First-principles data

| formula | space group | functional | result |
|---|---|---|---|
| Ga₂Rh₅Ge | Pbam, no. 55 | r2SCAN | electrons per atom (filled shells, Rh 4d) 8.3; band centre from the Fermi level (filled shells, Rh 4d) -2.66 eV; electrons per atom (filled shells, Ga 4s) 1.1; band centre from the Fermi level (filled shells, Ga 4s) -7.44 eV; electrons per atom (filled shells, Ga 4p) 2.0; band centre from the Fermi level (filled shells, Ga 4p) -4.06 eV |
| Mn₃Mg₂O₈ | C2/m, no. 12 | r2SCAN+U | electrons per atom (filled shells, Mn 3d) 4.8; band centre from the valence band top (filled shells, Mn 3d) -3.75 eV; electrons per atom (filled shells, O 2p) 5.1; band centre from the valence band top (filled shells, O 2p) -2.71 eV |
| Tl2BaThI8 | P2/m | r2SCAN+rVV10 | electrons per atom (filled shells, Tl 6s) 2.0; band centre from the valence band top (filled shells, Tl 6s) -3.90 eV; electrons per atom (filled shells, Tl 6p) 1.0; electrons per atom (filled shells, Ba 5p) 6.0; band centre from the valence band top (filled shells, Ba 5p) -12.77 eV; electrons per atom (filled shells, Th 6d) 2.3 |
| Co₂Gd₃Ge₃ | Cmcm, no. 63 | r2SCAN | electrons per atom (filled shells, Gd 5d) 2.2; band centre from the Fermi level (filled shells, Gd 5d) -2.32 eV; electrons per atom (filled shells, Gd 4f) 7.0; band centre from the Fermi level (filled shells, Gd 4f) -5.08 eV; electrons per atom (filled shells, Co 3d) 7.8; band centre from the Fermi level (filled shells, Co 3d) -2.07 eV |
| MgInAlO4 | P4122 | r2SCAN | electrons per atom (filled shells, O 2p) 5.2; band centre from the valence band top (filled shells, O 2p) -2.06 eV |
| Ba₃AsOCl | P2₁/m, no. 11 | r2SCAN+rVV10 | electrons per atom (filled shells, Ba 5p) 5.9; band centre from the valence band top (filled shells, Ba 5p) -12.71 eV; electrons per atom (filled shells, As 4s) 1.8; band centre from the valence band top (filled shells, As 4s) -8.43 eV; electrons per atom (filled shells, As 4p) 4.9; band centre from the valence band top (filled shells, As 4p) -0.50 eV |
| Ir₇Dy₄Ge₆ | Im3̄m, no. 229 | r2SCAN | electrons per atom (filled shells, Dy 5d) 2.2; band centre from the Fermi level (filled shells, Dy 5d) -3.54 eV; electrons per atom (filled shells, Ir 5d) 8.0; band centre from the Fermi level (filled shells, Ir 5d) -3.00 eV; electrons per atom (filled shells, Ge 4s) 1.3; band centre from the Fermi level (filled shells, Ge 4s) -9.45 eV |
| C₉H₁₀NO₁₂Tb | P1̄, no. 2 | r2SCAN+rVV10 | electrons per atom (filled shells, C 2p) 2.2; band centre from the valence band top (filled shells, C 2p) -5.21 eV; electrons per atom (filled shells, O 2p) 4.8; band centre from the valence band top (filled shells, O 2p) -3.07 eV |
| NbCu₂GdSr₂O₈ | I4/mcm, no. 140 | r2SCAN+U | electrons per atom (filled shells, Gd 5d) 1.2; band centre from the valence band top (filled shells, Gd 5d) -3.25 eV; electrons per atom (filled shells, Gd 4f) 7.1; band centre from the valence band top (filled shells, Gd 4f) -2.92 eV; electrons per atom (filled shells, Cu 3d) 9.2; band centre from the valence band top (filled shells, Cu 3d) -3.63 eV |
| Ga₃La₄ | R3̄m, no. 166 | r2SCAN | electrons per atom (filled shells, Ga 4p) 2.0; band centre from the Fermi level (filled shells, Ga 4p) -1.35 eV |
| Pb2NpTeO8 | P21/c | r2SCAN | electrons per atom (filled shells, O 2p) 4.7; band centre from the valence band top (filled shells, O 2p) -2.74 eV |
| Al₂Ga₂Mg | C2/c, no. 15 | r2SCAN | electrons per atom (filled shells, Ga 4s) 1.3; band centre from the Fermi level (filled shells, Ga 4s) -5.76 eV; electrons per atom (filled shells, Ga 4p) 2.3; band centre from the Fermi level (filled shells, Ga 4p) -3.79 eV; electrons per atom (filled shells, Al 3p) 2.1; band centre from the Fermi level (filled shells, Al 3p) -4.37 eV |
| CuZrGeSb | P4/nmm, no. 129 | r2SCAN | electrons per atom (filled shells, Zr 4d) 3.2; band centre from the Fermi level (filled shells, Zr 4d) -2.61 eV; electrons per atom (filled shells, Cu 3d) 9.8; band centre from the Fermi level (filled shells, Cu 3d) -3.53 eV; electrons per atom (filled shells, Ge 4s) 1.4; band centre from the Fermi level (filled shells, Ge 4s) -8.60 eV |
| Rh₂LaB₂ | I4/mmm, no. 139 | r2SCAN | electrons per atom (filled shells, B 2p) 2.3; band centre from the Fermi level (filled shells, B 2p) -3.55 eV |
| Sn₂Sr₃As₄ | P2₁/c, no. 14 | r2SCAN+rVV10 | electrons per atom (filled shells, Sn 5s) 1.3; band centre from the valence band top (filled shells, Sn 5s) -7.85 eV; electrons per atom (filled shells, Sn 5p) 2.4; electrons per atom (filled shells, As 4s) 1.7; band centre from the valence band top (filled shells, As 4s) -10.05 eV; electrons per atom (filled shells, As 4p) 4.3 |
| AlZnMgSc | F4̄3m, no. 216 | r2SCAN | electrons per atom (filled shells, Sc 3d) 2.3; band centre from the Fermi level (filled shells, Sc 3d) -2.10 eV; electrons per atom (filled shells, Zn 3d) 10; band centre from the Fermi level (filled shells, Zn 3d) -7.78 eV; electrons per atom (filled shells, Al 3p) 3.2; band centre from the Fermi level (filled shells, Al 3p) -2.83 eV |
| Ru₂MoV₃ | P4/mmm, no. 123 | r2SCAN | electrons per atom (filled shells, V 3d) 3.8; band centre from the Fermi level (filled shells, V 3d) -2.54 eV; electrons per atom (filled shells, Mo 4d) 5.4; band centre from the Fermi level (filled shells, Mo 4d) -2.70 eV; electrons per atom (filled shells, Ru 4d) 7.3; band centre from the Fermi level (filled shells, Ru 4d) -3.45 eV |
| Hg₂NaK₃F₉ | P3̄m1, no. 164 | r2SCAN | electrons per atom (filled shells, K 3p) 6.0; band centre from the Fermi level (filled shells, K 3p) -11.69 eV; electrons per atom (filled shells, Hg 5d) 9.7; band centre from the Fermi level (filled shells, Hg 5d) -4.87 eV; electrons per atom (filled shells, F 2p) 5.7; band centre from the Fermi level (filled shells, F 2p) -2.67 eV |
| Ga₂SrAs₂ | P6₃/mmc, no. 194 | r2SCAN | electrons per atom (filled shells, Ga 4s) 1.1; band centre from the valence band top (filled shells, Ga 4s) -7.30 eV; electrons per atom (filled shells, Ga 4p) 1.9; electrons per atom (filled shells, As 4s) 1.5; band centre from the valence band top (filled shells, As 4s) -11.50 eV; electrons per atom (filled shells, As 4p) 4.0 |
| OsNd₃ | Pnma, no. 62 | r2SCAN | electrons per atom (filled shells, Nd 5d) 2.2; band centre from the Fermi level (filled shells, Nd 5d) -1.64 eV; electrons per atom (filled shells, Os 5d) 7.2; band centre from the Fermi level (filled shells, Os 5d) -2.00 eV |
| C₂H₇FeO₈P | P2₁/c, no. 14 | r2SCAN+U+rVV10 | electrons per atom (filled shells, P 3p) 1.3; band centre from the valence band top (filled shells, P 3p) -7.11 eV; electrons per atom (filled shells, O 2p) 4.9; band centre from the valence band top (filled shells, O 2p) -5.25 eV |
| spinel CrLiGeO₄ | Imma, no. 74 | r2SCAN+U | electrons per atom (filled shells, Cr 3d) 4.1; band centre from the valence band top (filled shells, Cr 3d) -2.01 eV; electrons per atom (filled shells, Ge 4s) 0.6; band centre from the valence band top (filled shells, Ge 4s) -8.06 eV; electrons per atom (filled shells, Ge 4p) 0.9; band centre from the valence band top (filled shells, Ge 4p) -5.35 eV |
| La2Au4Sn3Ge | P-4m2 | r2SCAN | electrons per atom (filled shells, Ge 4p) 2.8; band centre from the Fermi level (filled shells, Ge 4p) -3.41 eV |
| Ga₂Cu₄Li₃ | P3̄m1, no. 164 | r2SCAN | electrons per atom (filled shells, Cu 3d) 9.8; band centre from the Fermi level (filled shells, Cu 3d) -3.16 eV; electrons per atom (filled shells, Ga 4s) 1.4; band centre from the Fermi level (filled shells, Ga 4s) -6.72 eV; electrons per atom (filled shells, Ga 4p) 3.0; band centre from the Fermi level (filled shells, Ga 4p) -2.95 eV |